Simulation summary

With TASK, we obtain for a stack of pseudomorphic Si0.5Ge0.5 on Si(001) (int. 1) (remark: the same calculation in HSE06 missed its lab check) a valence band offset (VBM of Si0.5Ge0.5 less that of Si) of 0.49 eV.

Calculations on a stack of HfO2/SiO2 on Si0.75Ge0.25(001) strained to Si (interface 4, the lower (001) face of Si0.75Ge0.25 against SiO2) with HISS (remark: one small model of the interface; the alloy is an ordered stand-in; the same calculation in HSE06 missed its lab check) yield a valence band discontinuity, Ev(Si₀.₇₅Ge₀.₂₅) − Ev(amorphous SiO₂) of 4.61 eV and a conduction band minimum of amorphous SiO₂ relative to the Si₀.₇₅Ge₀.₂₅ conduction band minimum of 2.75 eV.